Computed values

| Crystal | System | Functional | Remark | Result |
|---|---|---|---|---|
| single C-for-Al substitution in the surface plane of CoAl(110) with mixed Al/Co termination | off-site relaxation of C | rev-vdW-DF2 | a host atom moved far off its site | height h of C above the top atoms of the bare surface -0.65 Å; distance of C from the ideal lattice position 0.93 Å; distance between C and the closest Co atom 1.77 Å; distance between C and the closest Al atom 2.14 Å; q_Bader(C) -0.98 e; maximum host-atom displacement Δr_max 1.43 Å |
| atomic F on the Al/Ir-terminated IrAl(110) surface | the most weakly bound atom of an adsorbed layer of 9.8 F atoms/nm² (5 per cell), with the others left on the surface, most stable site | rev-vdW-DF2 | the layer reconstructs the surface, and other reconstructions may be lower | height h of F above the top atoms of the bare surface 1.48 Å; distance between F and the closest Al atom 1.78 Å; d(F–F) to the nearest other atom of the adlayer 2.65 Å; q_Bader(F) -0.79 e |
| gaseous InF(NH2)2 | name: diamidofluoroindium | ωB97M-V without VV10//ωB97X-D3(BJ) | not checked against measurements | static isotropic electronic polarizability α_iso 7.79 Å3 |
| polar Pca2₁ ZrO2 with cation-site fractions of 12.5% Y and 12.5% Nb | all stresses relaxed to zero, one SQS model Zr24Y4Nb4O64, homogeneous (not domain-wall) switching with polar and spacer layers swapped | LDA | not checked against measurements | ferroelectric switching barrier 26.4 meV per formula unit; energy difference between the reversed and initial states at fixed dopant positions -4.7 meV per formula unit; ferroelectric polarization P_s along c, half of the total reversal 2P_s 55.6 μC/cm2 |